Calculated properties

| Crystal | Symmetry | Functional | Remark | ΔE_mix vs. P3m1 Ba3Pb2Nb4O15 and P3m1 Sr3Pb2Nb4O15 [meV per atom] |
|---|---|---|---|---|
| Ba2SrPb2Nb4O15 | P3m1 | HSE06 hybrid DFT | doubtful: the cell and its end members may not have kept one structure | -1.772 |